formula	space group	method	result
Pt-Au-Sn compound PtAu₃Sn₆	P2₁/c	r²SCAN	n(Pt 5d) per atom summed over filled states 9.0; Pt 5d-band center vs. E_F (occupied states) -3.89 eV; n(Au 5d) per atom summed over filled states 9.6; Au 5d-band center vs. E_F (occupied states) -5.17 eV; n(Sn 5s) per atom summed over filled states 1.6; Sn 5s-band center vs. E_F (occupied states) -7.13 eV
SrYbCN₂Cl₂	Cm	r²SCAN	n(N 2p) per atom summed over filled states 4.0; DOS-weighted average of E − E_VBM over occupied N 2p states -6.45 eV; n(Cl 3p) per atom summed over filled states 5.6; DOS-weighted average of E − E_VBM over occupied Cl 3p states -6.29 eV